Computed values

Ba₄Ga₂O₇ (barium gallium oxide) (P2₁/c) / MPB, on r²SCAN with the gap of HSE06 / shortest anomalous-dispersion wavelength λ_min of a waveguide: 634 nm
V₃Li₄OF₁₁ (P1) / r²SCAN+U / calculated minimum direct band gap: 1.62 eV
Bi₃AsTe₆ (R3m) / HSE06 / calculated VBM–CBM gap: 0.79 eV
KCuTe (P63/mmc), (11-24) surface / r2SCAN / surface energy per unit area: 0.34 J/m2
Zr2NiAs2 (P63/mmc) / r²SCAN+rVV10, from the Fermi surface / average Drude plasma frequency: 2.36 eV
GeAs₂O₅ (Pnma) / the Bethe-Salpeter equation (on r²SCAN's bands) / lowest singlet exciton binding energy from the Bethe–Salpeter equation: 0.415 eV / singlet–triplet energy gap ΔE_ST: 277.3 meV / energy spacing from the lowest singlet exciton (S_1) to the first nondark one: 171 meV
chalcopyrite BeGeAs₂ / r²SCAN+rVV10 / shear elastic modulus: 59 GPa / Young's modulus: 141 GPa
MnZrO₃ (manganese zirconium oxide) (R3̄) / r2SCAN / atomic volume: 12.2 Å^3/atom